{"formula": "Cu₂HgSnS₄", "sg": "I-42m, no. 121", "xc": "AM05", "remark": "doubtful: it includes the strain energy of another functional's geometry", "formation energy from the elements [eV/atom]": -0.27}